rhombohedral La-Co-Zn compound LaCoZn2 [No. 160] by DFT-r2SCAN → La-5d N(E_F) per eV per La atom 0.92, La-4f N(E_F) per eV per La atom 0.10, Co-3d N(E_F) per eV per Co atom 0.71, Zn-3d N(E_F) per eV per Zn atom 0.012
Th3Pt4 [R-3] by DFT-r2SCAN → Th-6d N(E_F) per eV per Th atom 0.75, Th-5f N(E_F) per eV per Th atom 0.22, Pt-5d N(E_F) per eV per Pt atom 0.12
monoclinic Ti8C2N [No. 12] by DFT-r2SCAN → Ti-3d N(E_F) per eV per Ti atom 0.78, C-2p N(E_F) per eV per C atom 0.094, N-2p N(E_F) per eV per N atom 0.044
cubic Cr-Ni-Ru-Ga compound CrNiRuGa [No. 216] by DFT-r2SCAN → Cr-3d N(E_F) per eV per Cr atom 0.86, Ni-3d N(E_F) per eV per Ni atom 0.12, Ru-4d N(E_F) per eV per Ru atom 0.69, Ga-4s N(E_F) per eV per Ga atom 0.024, Ga-4p N(E_F) per eV per Ga atom 0.11
tetragonal calcium palladium platinum arsenide (Ca2Pd2Pt2As3) [No. 119] by DFT-r2SCAN → Ca-3d N(E_F) per eV per Ca atom 0.18, Pd-4d N(E_F) per eV per Pd atom 0.38, Pt-5d N(E_F) per eV per Pt atom 0.30, As-4s N(E_F) per eV per As atom 0.025, As-4p N(E_F) per eV per As atom 0.39
FePt2 [C2/m] by DFT-r2SCAN → Fe-3d N(E_F) per eV per Fe atom 0.87, Pt-5d N(E_F) per eV per Pt atom 0.47
rhombohedral calcium rhodium silicide (Ca2Rh3Si) [No. 166] by DFT-r2SCAN → Ca-3d N(E_F) per eV per Ca atom 0.14, Rh-4d N(E_F) per eV per Rh atom 0.51, Si-3p N(E_F) per eV per Si atom 0.35
monoclinic Mn-Rh-Zn compound MnRh4Zn5 [No. 12] by DFT-r2SCAN → Mn-3d N(E_F) per eV per Mn atom 0.25, Rh-4d N(E_F) per eV per Rh atom 0.27, Zn-3d N(E_F) per eV per Zn atom 0.008
orthorhombic chromium manganese silicide (Cr2MnSi) [No. 71] by DFT-r2SCAN → Cr-3d N(E_F) per eV per Cr atom 0.58, Mn-3d N(E_F) per eV per Mn atom 1.09, Si-3p N(E_F) per eV per Si atom 0.046
ζ-Mn2N [Pbcn] by DFT-r2SCAN → Mn-3d N(E_F) per eV per Mn atom 0.40, N-2p N(E_F) per eV per N atom 0.090
Hf3PtCu2 [P-3m1] by DFT-r2SCAN → Hf-5d N(E_F) per eV per Hf atom 1.16, Pt-5d N(E_F) per eV per Pt atom 0.35, Cu-3d N(E_F) per eV per Cu atom 0.15
tetragonal La-Sc-Ru compound LaSc2Ru [No. 123] by DFT-r2SCAN → La-5d N(E_F) per eV per La atom 1.51, La-4f N(E_F) per eV per La atom 0.17, Sc-3d N(E_F) per eV per Sc atom 0.47, Ru-4d N(E_F) per eV per Ru atom 0.18
trigonal Sc-Cu-Zn compound Sc3Cu2Zn [No. 164] by DFT-r2SCAN → Sc-3d N(E_F) per eV per Sc atom 0.81, Cu-3d N(E_F) per eV per Cu atom 0.11, Zn-3d N(E_F) per eV per Zn atom 0.014
tetragonal Ti-Rh-Zn-Sn compound TiRh4Zn2Sn [No. 123] by DFT-r2SCAN → Ti-3d N(E_F) per eV per Ti atom 0.45, Rh-4d N(E_F) per eV per Rh atom 0.32, Zn-3d N(E_F) per eV per Zn atom 0.005, Sn-5s N(E_F) per eV per Sn atom 0.017, Sn-5p N(E_F) per eV per Sn atom 0.23
VS2 [R-3m] by r²SCAN+rVV10 → V-3d N(E_F) per eV per V atom 0.38, S-3p N(E_F) per eV per S atom 0.039
trigonal potassium lithium cadmium fluoride (K3LiCd2F9) [No. 164] by DFT-r2SCAN → Cd-4d N(E_F) per eV per Cd atom 0.29, F-2p N(E_F) per eV per F atom 0.23
trigonal barium indium protactinium oxide (Ba3In2PaO9) [No. 164] by DFT-r2SCAN → Ba-5d N(E_F) per eV per Ba atom 0.014, In-5s N(E_F) per eV per In atom 0.002, In-5p N(E_F) per eV per In atom 0.011, Pa-6d N(E_F) per eV per Pa atom 0.008, Pa-5f N(E_F) per eV per Pa atom 0.16, O-2p N(E_F) per eV per O atom 0.49
DyFe2SiC [Cmcm] by DFT-r2SCAN → Dy-5d N(E_F) per eV per Dy atom 0.27, Fe-3d N(E_F) per eV per Fe atom 0.52, Si-3p N(E_F) per eV per Si atom 0.17, C-2p N(E_F) per eV per C atom 0.15
hexagonal HfTiCSe [No. 186] by DFT-r2SCAN → Hf-5d N(E_F) per eV per Hf atom 0.28, Ti-3d N(E_F) per eV per Ti atom 0.59, C-2p N(E_F) per eV per C atom 0.027, Se-4p N(E_F) per eV per Se atom 0.029
orthorhombic Ba-Pd-Bi compound Ba2Pd5Bi3 [No. 72] by r²SCAN+rVV10 → Ba-5d N(E_F) per eV per Ba atom 0.56, Pd-4d N(E_F) per eV per Pd atom 0.41, Bi-6s N(E_F) per eV per Bi atom 0.044, Bi-6p N(E_F) per eV per Bi atom 0.86
orthorhombic Sc-Au-Ga compound Sc2Au3Ga5 [No. 36] by DFT-r2SCAN → Sc-3d N(E_F) per eV per Sc atom 0.52, Au-5d N(E_F) per eV per Au atom 0.053, Ga-4s N(E_F) per eV per Ga atom 0.034, Ga-4p N(E_F) per eV per Ga atom 0.19
tetragonal Ru-Pd-Pt compound RuPdPt2 [No. 123] by DFT-r2SCAN → Ru-4d N(E_F) per eV per Ru atom 1.86, Pd-4d N(E_F) per eV per Pd atom 1.01, Pt-5d N(E_F) per eV per Pt atom 0.90
monoclinic barium lanthanum chromium oxide (BaLaCr2O8) [No. 5] by r²SCAN+U → Ba-5d N(E_F) per eV per Ba atom 0.057, La-5d N(E_F) per eV per La atom 0.22, La-4f N(E_F) per eV per La atom 0.063, Cr-3d N(E_F) per eV per Cr atom 1.52, O-2p N(E_F) per eV per O atom 0.31
rhombohedral Ti-Pd-Zn compound Ti4Pd2Zn [No. 166] by DFT-r2SCAN → Ti-3d N(E_F) per eV per Ti atom 0.67, Pd-4d N(E_F) per eV per Pd atom 0.21, Zn-3d N(E_F) per eV per Zn atom 0.006
tetragonal Ti-Pd-Al compound Ti3Pd12Al [No. 123] by DFT-r2SCAN → Ti-3d N(E_F) per eV per Ti atom 0.31, Pd-4d N(E_F) per eV per Pd atom 0.068, Al-3p N(E_F) per eV per Al atom 0.14
BaAg2BSe4 [I-42m] by DFT-r2SCAN → Ag-4d N(E_F) per eV per Ag atom 0.33, Ba-5d N(E_F) per eV per Ba atom 0.086, B-2p N(E_F) per eV per B atom 0.063, Se-4p N(E_F) per eV per Se atom 0.69
UPdIn [P-62m] by DFT-r2SCAN → U-6d N(E_F) per eV per U atom 0.42, U-5f N(E_F) per eV per U atom 1.16, Pd-4d N(E_F) per eV per Pd atom 0.13, In-5s N(E_F) per eV per In atom 0.025, In-5p N(E_F) per eV per In atom 0.35
YSc4In5 [P4/mmm] by DFT-r2SCAN → Y-4d N(E_F) per eV per Y atom 0.75, Sc-3d N(E_F) per eV per Sc atom 0.85, In-5s N(E_F) per eV per In atom 0.025, In-5p N(E_F) per eV per In atom 0.22
MgRhPdZn [F-43m] by DFT-r2SCAN → Rh-4d N(E_F) per eV per Rh atom 0.52, Pd-4d N(E_F) per eV per Pd atom 0.17, Zn-3d N(E_F) per eV per Zn atom 0.009
Au2SbTe [R3m] by DFT-r2SCAN → Au-5d N(E_F) per eV per Au atom 0.10, Sb-5s N(E_F) per eV per Sb atom 0.061, Sb-5p N(E_F) per eV per Sb atom 0.47, Te-5s N(E_F) per eV per Te atom 0.029, Te-5p N(E_F) per eV per Te atom 0.49
monoclinic barium silver vanadium telluride (BaAgVTe3) [No. 11] by r²SCAN+rVV10 → Ag-4d N(E_F) per eV per Ag atom 0.060, Ba-5d N(E_F) per eV per Ba atom 0.066, V-3d N(E_F) per eV per V atom 1.22, Te-5s N(E_F) per eV per Te atom 0.004, Te-5p N(E_F) per eV per Te atom 0.20
tetragonal Y-Sc-In compound Y3ScIn4 [No. 123] by DFT-r2SCAN → Y-4d N(E_F) per eV per Y atom 0.69, Sc-3d N(E_F) per eV per Sc atom 0.80, In-5s N(E_F) per eV per In atom 0.053, In-5p N(E_F) per eV per In atom 0.17